{"compound": "monoclinic Ca6Se4S", "space_group": "#5", "method": "DFT-LDA", "remark": "doubtful: it includes the strain energy of another functional's geometry", "energy of mixing from Ca6S5 and Ca6Se5 in the C2/m structure [meV/atom]": 4.487}